## interstitial N in a stack of amorphous HfO2 between Ti3AlC(001) electrodes, in the electrode's outer plane at interface 1, 7.2×10¹³ per cm²
PBEsol results
remark: one site in one model; the oxide holds a little charge at the Fermi level; only its sign was checked against measurements
electron injection barrier shift (positive = EWF increase): 0.03 eV

## H_i in W(001)/o-Hf0.5Zr0.5O2/W(001), 1.5 Å from the terminating plane of the electrode at interface 2, density per area 7.5×10¹³ cm⁻²
HSE06 results
remark: one site in one model; only its sign was checked against measurements
electron injection barrier shift (positive = EWF increase): -0.04 eV

## interstitial N in a stack of amorphous SiO2 between Mo(110) electrodes with 1.8 more O per nm², in the electrode's outer plane at interface 1, 8.9×10¹³ per cm²
LAK results
remark: one site in one model; includes a wider rearrangement of the stack; only its sign was checked against measurements
electron injection barrier shift (positive = EWF increase): -0.13 eV

## Al on W's site in a stack of amorphous SiO2 between W(110) electrodes with 1.8 more O per nm², in the electrode's outer plane at interface 1, at a site bonded to 2 O + 8 W, 8.8×10¹³ per cm²
PBEsol results
remark: one site in one model; only its sign was checked against measurements
electron injection barrier shift (positive = EWF increase): 0.05 eV

## interstitial N in a stack of amorphous SiO2 between Ru(0001) electrodes with 1.1 more O per nm², 1.0 Å from the terminating plane of the electrode at interface 1, density per area 10.5×10¹³ cm⁻²
HSE06 results
remark: one site in one model; run without spin; only its sign was checked against measurements
electron injection barrier shift (positive = EWF increase): 0.09 eV

## O vacancy in a stack of amorphous Al2O3 sandwiched between TiN(001) electrodes, site in the amorphous Al2O3 film with 3 Al bonds, 3.5 Å from the electrode's outermost plane at interface 2, 8.6×10¹³ cm⁻²
r2SCAN results
remark: one site in one model; another form of the defect shifts it differently; only its sign was checked against measurements
electron injection barrier shift (positive = EWF increase): -0.05 eV

## interstitial O in a heterostructure of amorphous HfO2 between TaN(001) electrodes, 2.1 Å from the terminating plane of the electrode at interface 1, density per area 8.0×10¹³ cm⁻²
r2SCAN results
remark: one site in one model; only its sign was checked against measurements
electron injection barrier shift (positive = EWF increase): -0.04 eV

## a Ti vacancy in a stack of orthorhombic Hf0.5Zr0.5O2 between TiN(111) electrodes with 5.6 more O per nm², in the electrode's outer plane at interface 1, at a site bonded to 3 N + 3 O, 6.3×10¹³ per cm²
PBEsol results
remark: one site in one model; the oxide holds a little charge at the Fermi level; only its sign was checked against measurements
electron injection barrier shift (positive = EWF increase): 0.08 eV

## La substituting for Al in a stack of amorphous Al2O3 sandwiched between TaN(001) electrodes, with 4.8 nm⁻² of excess O, distance 2.6 Å to the electrode's outermost atomic plane, interface 1, bonds to 4 O, 8.0×10¹³ cm⁻²
LAK results
remark: one site in one model; includes a wider rearrangement of the stack; only its sign was checked against measurements
electron injection barrier shift (positive = EWF increase): 0.35 eV

## N vacancy in a stack of monoclinic ZrO2(010) between TiN(001) electrodes with 5.5 more O per nm², electrode site coordinated to 6 Ti, 4.3 Å in from interface 1, density per area 9.2×10¹³ cm⁻²
PBEsol results
remark: one site in one model; only its sign was checked against measurements
electron injection barrier shift (positive = EWF increase): 0.02 eV

## interstitial O in a stack of amorphous Al2O3 between Ru(0001) electrodes, 3.5 Å inside the electrode from interface 1, 10.5×10¹³ per cm²
r2SCAN results
remark: one site in one model; only its sign was checked against measurements
electron injection barrier shift (positive = EWF increase): -0.03 eV

## an O vacancy in a stack of amorphous Al2O3 between Pt(111) electrodes, 2.3 Å from the electrode's outer plane at interface 1, at a site bonded to 2 Al + 1 Pt, 9.9×10¹³ per cm²
HSE06 results
remark: one site in one model; only metastable here; run without spin; only its sign was checked against measurements
electron injection barrier shift (positive = EWF increase): -0.25 eV

## Ti vacancy in a stack of monoclinic HfO2(010) between TiN(001) electrodes, electrode surface layer at interface 1, local coordination 5×N + 1×O, areal concentration 9.4×10¹³ cm⁻²
PBEsol results
remark: one site in one model; only its sign was checked against measurements
electron injection barrier shift (positive = EWF increase): 0.39 eV

## N on O's site in a stack of amorphous SiO2 between TaN(001) electrodes with 4.0 more O per nm², 2.3 Å from the electrode's outer plane at interface 1, at a site bonded to 1 Si + 1 Ta, 8.0×10¹³ per cm²
PBEsol results
remark: one site in one model; only its sign was checked against measurements
electron injection barrier shift (positive = EWF increase): -0.02 eV

## La on Ru's site in a stack of amorphous HfO2 between Ru(0001) electrodes, 1.0 Å from the outermost atomic plane of the electrode at interface 1, coordinated by 1 Hf and 9 Ru, 10.5×10¹³ cm⁻²
HSE06 results
remark: one site in one model; the defect moves or rebonds away from this site; run without spin; only its sign was checked against measurements
electron injection barrier shift (positive = EWF increase): -0.06 eV

## Al on Ti's site in a stack of amorphous HfO2 and amorphous SiO2 between TiN(001) electrodes with 1.7 more O per nm², in the electrode's outer plane at interface 1 (with the amorphous HfO2), at a site bonded to 5 N + 1 O, 8.6×10¹³ per cm²
LAK results
remark: one site in one model; only its sign was checked against measurements
electron injection barrier shift (positive = EWF increase): -0.04 eV